First-principles data

* diamond cubic silicon, Hfᵢ defect, charge 0, spin 1, about C3v symmetry, nucleus: Si with 4 Si at 2.34 to 2.46 Å and 1 Hf at 2.77 Å, 2.77 Å from the atom with the most spin, mean of 3 alike: r2SCAN on HSE06 geometries (remark: the ground state is unsure; sensitive to the k-mesh; the isotropic part lacks core polarization) isotropic ²⁹Si hyperfine coupling a -4.94 MHz, axial ²⁹Si hyperfine coupling b (A∥ = a + 2b) -5.93 MHz